At the r2SCAN+rVV10//rev-vdW-DF2 level, the (010) surface plane of orthorhombic titanium disilicide (TiSi2) (space group Fddd, no. 70) (outer planes as cut: Ti/Si/Si/Ti at depths of 0.0/0.7/1.4/2.1 Å, axes: 4.8 × 8.3 × 8.5 Å) (remark: not checked against measurements) shows a surface formation energy (at mid-range chemical potentials) of 2.79 J m-2. According to r2SCAN, an O atom (bonded to 4 Zn; 2.93 Å from the defect) at an O vacancy holding one H (charge -1; as H on metal; the missing O was bonded to 1 Ga and 2 Zn; nearest metals Ga at 1.5 Å, Zn at 1.7 Å, Zn at 1.8 Å, Zn at 2.7 Å and Ga at 3.3 Å) in non-crystalline In–Ga–Zn oxide with [In]:[Ga]:[Zn] = 1:3:6 (remark: such values missed their lab check; a learned potential made the glass; metals trap two of the electrons, and in HSE06 such forms are almost never as stable as charge +1) has a ¹⁷O C_Q of 2.37 MHz and an EFG tensor asymmetry of 0.70.